Simulation summary

ωB97X-D3(BJ) predicts that the gas-phase oxidative addition Rh(CH2CHCH2)(CO) + SiH4 → RhH(CH2CHCH2)(SiH3)(CO) (remark: the bond is only partly broken in the product) has a q_Hirshfeld(Rh) in the product of 0.19 e. ωB97X-D3(BJ) predicts that the gas-phase oxidative addition RhCl(CO) + CH3OH → RhH(CH3O)Cl(CO) has a q_Hirshfeld(Rh) in the product of 0.42 e. ωB97X-D3(BJ) predicts that the addition reaction Rh(acac)(g) + NH3(g) → RhH(acac)(NH2)(g) (acac: acetylacetonate) has a q_Hirshfeld(Rh) in the product of 0.40 e. ωB97X-D3(BJ) gives the formation of Rh(SiH2Cl)Cl2(PF3) from RhCl(PF3) and SiH2Cl2 by gas-phase oxidative addition a q_Hirshfeld(Rh) in the product of 0.26 e.